With RPBE, we obtain for Cu-for-Ni substitution at the (011) twin boundary of MnP-structure NiSi (solute coverage 1.51 atoms/nm²) (remark: not checked against measurements) an E_seg at the most stable site vs. the same site type in bulk NiSi (negative if bound) of -0.27 eV.